When a (110)-oriented tetragonal germanium monophosphide surface (12.5 Å slab) is calculated with r²SCAN+D3(BJ), the surface energy is 0.8 J/m2.